Co2PdPtCu4 [P4mm]
functional: EAM (force field)
volume: 12 Å³/atom

LuPdIn [P-62m], (0001) biaxial strain, ε = -2%
functional: r2SCAN
strain normal to the (0001) plane: 2.664 %

AlB7P8 [Pmm2]
functional: r2SCAN+D3(BJ)
volume: 17 Å³/atom

Cs3CoBr5 [I4/mcm]
functional: rSCAN
calculated band gap: 2.1 eV